Simulation summary

Si3N4 film on the Si(111) substrate, N atom (bonded to 2 Si at 1.63 to 1.64 Å with an angle of 144°; 2.7 Å into the amorphous Si3N4 from the interface) in a stack / PBEsol ΔSCF on HSE06 geometries (remark: atoms' shifts narrowly missed their lab check; one small model of the interface) / E_B − ⟨E_B⟩ for N 1s (average taken inside the amorphous Si3N4) -2.16 eV / initial-state contribution to the N 1s core-level shift relative to the mean line inside the amorphous Si3N4 -1.80 eV / N 1s final-state shift vs. the mean BE inside the a-Si3N4 layer -0.36 eV
amorphous In-Ga-Zn oxide (In:Ga:Zn = 1:1:4), H atom (neighbours Zn at 1.76 Å (which has 4 O), Zn at 1.88 Å (5 O); nearest O at 2.26 and 2.57 Å) at interstitial H (charge 0; as H on metal; nearest metals Zn at 1.8 Å, Zn at 1.9 Å, Zn at 2.9 Å, Zn at 2.9 Å and Ga at 3.2 Å) / HSE06 on r²SCAN geometries (remark: a learned potential made the glass; this form is never the stable one in HSE06) / s-orbital spin population in the atom's PAW sphere 0.230 electrons